Computed values

Calculations on Mg2YFe2 (I4/mmm) with r2SCAN yield an a-axis length of 4.143 Å, a c of 11.54 Å, a density of 4.177 g/cm3 and an average nearest-neighbor distance ⟨dNN⟩ of 2.577 Å.

With PBEsol, we obtain for rhombohedral KNa₂YCl₆ (R3, No. 146) an a-axis length of 7.091 Å, a c of 19.19 Å, a density of 2.305 g/cm3 and an average nearest-neighbor distance ⟨dNN⟩ of 2.698 Å.

Measurements on Nb (Im-3m) find a density of 8.57 g/cm³ (at STP). Calculations on orthorhombic Nb (Fddd, No. 70) with r2SCAN yield an a-axis length of 2.740 Å, a b-axis length of 5.418 Å, a c of 9.892 Å, a density of 8.404 g/cm3 and an average nearest-neighbor distance ⟨dNN⟩ of 2.740 Å.

Calculations on tetragonal LaOsGe₃ (I4mm, No. 107) with PBEsol yield an a-axis length of 4.414 Å, a c of 10.11 Å, a density of 9.219 g/cm3 and an average nearest-neighbor distance ⟨dNN⟩ of 2.564 Å.